Calculated properties

* LaYTi2O6 (P4/mmm): LDA average DOS within approximately ±0.2 eV of the Fermi level 0.350 states/eV per atom
* PdTiZr<sub>2</sub>Si<sub>4</sub> (Pm, monoclinic), ε<sub>biax</sub> = +2.4% in the (010) plane, all other strains zero: GGA-PBE average DOS within approximately ±0.2 eV of the Fermi level 0.558 states/eV per atom